DFT results

formula & symmetry & case & theory & remark & result \\
\hline
Cs2 S2 Te1 & Cmc2$_1$ & - & HISS & without LO-TO splitting & highest optical phonon frequency at Γ 375 cm-1 \\
Ag2 Cd1 Se4 & I4$_1$/a & at 8 GPa & PBEsol & - & lowest zone-centre optic mode frequency (negative when imaginary) -46.25 cm-1 \\
Bi2 Cl1 In1 S4 & C2/m & - & r2SCAN & - & heat of formation -0.70 eV atom⁻¹ \\
Cd1 Pb4 S1 Te4 & R$\bar{3}$m & +1% uniaxial strain along [1-100] & r2SCAN0+SOC & - & calculated VBM–CBM gap 1.04 eV \\
Ba3 O8 S1 Sc2 Zr1 & C2/m & - & r2SCAN & - & avg. distance from O to its 2 NNs 2.106 Å; avg. distance from S to its 2 NNs 2.569 Å \\
Ir1 Ti4 & I4/m & - & AM05 & doubtful: it includes the strain energy of another functional's geometry & heat of formation -0.43 eV atom⁻¹ \\
Mg2Hg4Se3S3 & P1 & - & HISS+SOC & - & volume 25.9 Å^3/atom \\
TiSi5C6 & P3m1 & - & PET-OMat-S (machine-learned potential) & without LO-TO splitting & highest optical phonon frequency at Γ 883 cm-1 \\
Cl6 Mo1 & P$\bar{3}$1m & at 2 GPa & HSE06+D3 & - & calculated direct band gap 1.753 eV \\
Ag1 Al1 O2 & P3m1 & - & r2SCAN & - & heat of formation -2.12 eV atom⁻¹ \\
Ca4 Cs2 K1 Rb1 Sb4 & I4mm & -1.5% uniaxial strain along [100], other dimensions held & r2SCANh & - & calculated VBM–CBM gap 2.38 eV \\
Cu1 Lu3 O6 & P$\bar{1}$ & - & r2SCAN & - & lowest zone-centre optic mode frequency (negative when imaginary) 82.57 cm-1 \\